Calculated properties

At the r2SCAN+rVV10 level, IrPt2Al2 [P-3m1, No. 164] (at 10 gigapascals) shows a volume of 14.4 Å³ per atom.